First-principles data

r2SCAN predicts that N-doped Σ7 (321)[$\bar{1}$11] symmetric tilt grain boundary in fcc Cu (most favorable segregation site, 1 solute per 0.96 nm²) has a nearest Cu neighbour distance from the N solute of 1.91 angstrom, a Bader charge on the N solute atom of -1.24 e and a V$_{Vor}$(N solute) of 7.6 Å^3.